DFT results

When the (B_Ga + Mn_Ga) complex in wurtzite gallium nitride (space group P6_3mc, #186) (charge +1, C1 symmetry, local vibrational mode: the 9th highest of 10, in a phonon gap) is calculated with DFT-r2SCAN, the share of the mode's kinetic energy (on an N 1.67 Å from the defect's B, the higher in share of 2 such) is 0.35, the share of the mode's kinetic energy (on the defect's B) is 0.19, the share of the mode's kinetic energy (on an N 1.67 Å from the defect's B, the lower in share of 2 such) is 0.10, the share of the mode's kinetic energy (on an N 1.65 Å from the defect's B, the higher in share of 2 such) is 0.09 and the share of the mode's kinetic energy (on an N 1.65 Å from the defect's B, the lower in share of 2 such) is 0.06.